First-principles data

formula; space group; theory; electronic density of states near the Fermi level (within about 0.4 eV) [states/eV per atom]
ZrHf₅N₆; Cm, monoclinic; r2SCAN+D3(BJ); 0.229